RbLa2AgS4 [Cmcm, No. 63] by HSE06 -> calculated band gap 2.38 eV
Sr4Ti3VO12 [I4/mmm] by r²SCAN+U -> calculated band gap 0.84 eV